r2SCAN-D4//ωB97X-D3(BJ) gives the dissociative (e,2e) reaction of gas-phase RuBr2 leading to neutral RuBr and the Br⁺ ion (remark: not checked against measurements; includes a large, rough spin-orbit shift) an E_th (thermochemical, 0 K) of 15.43 eV.